formula & method & result \\
\hline
Ta-doped Ni Σ5(100) twist grain boundary & PBE & specific grain-boundary energy 0.776 J m-2; energy of segregation -0.588 eV per solute; grain boundary embrittling potency -0.304 eV per solute; energy of segregation of the least tightly bound solute -0.588 eV \\
W Σ3(112) grain boundary with two C atoms & PBE & specific grain-boundary energy -1.56 J m-2; GB excess volume 0.462 angstrom \\
Al Σ11(113) with B & PBE & specific grain-boundary energy 0.042 J m-2; separation work 1.75 J m-2; energy of segregation of the least tightly bound solute -0.490 eV; GB excess volume 0.290 angstrom \\
Zr Σ7(21-30) grain boundary with Au and Pd solutes & PBE & specific grain-boundary energy -0.047 J m-2; energy of segregation -0.849 eV per solute; energy of segregation of the least tightly bound solute -0.879 eV; GB excess volume 0.770 angstrom \\
Al Σ5(210) with Cu and Ge & PBE & specific grain-boundary energy 0.158 J m-2; energy of segregation -0.412 eV per solute; GB excess volume 1.14 angstrom \\
Ni Σ5(310) with Cl & PBE & specific grain-boundary energy -0.261 J m-2; energy of segregation -1.88 eV per solute; grain boundary embrittling potency 2.85 eV per solute; energy of segregation of the least tightly bound solute -1.88 eV \\
Σ5(310) Pd bicrystal with Ge at the boundary & PBE & specific grain-boundary energy 0.372 J m-2; grain boundary embrittling potency -0.116 eV per solute; energy of segregation of the least tightly bound solute -0.788 eV; GB excess volume 0.859 angstrom \\
Co Σ5(310) with two B & PBE & specific grain-boundary energy -0.800 J m-2; separation work 4.69 J m-2; energy of segregation of the least tightly bound solute -1.00 eV; GB excess volume 0.632 angstrom \\